Simulation summary

Pt$_{3}$TeS$_{2}$Se$_{3}$ (No. 8), neutral S-on-Se antisite defect ($\mathrm{S_{Se}}$) (site 3 of 3), 27-atom host supercell, chemical potentials taken from the elemental phases; rev-vdW-DF2 (remark: doubtful: it includes the strain energy of another functional's geometry); formation energy -0.24 eV
Zr3Fe (Cmcm); r2SCAN+rVV10; calculated band gap 0.00 eV
ZnYGeN$_{3}$ (No. 9); HSEsol; calculated widest gap in the density of states around E$_{F}$ 3.498 eV; calculated gap between the highest occupied and lowest unoccupied levels 3.498 eV
Ni$_{4}$HfP$_{2}$ (No. 136), neutral P-on-Ni antisite defect ($\mathrm{P_{Ni}}$), 28-atom host supercell, chemical potentials taken from the elemental phases; AM05 (remark: doubtful: it includes the strain energy of another functional's geometry); formation energy 1.30 eV